Simulation summary

According to HSE06 hybrid DFT, InRbP [C2/m] has an average volume per atom of 29 Å³/atom.
At the DFT (PBEsol) level, Zr4SiC2P [P-6m2] shows an average volume per atom of 16 Å³/atom.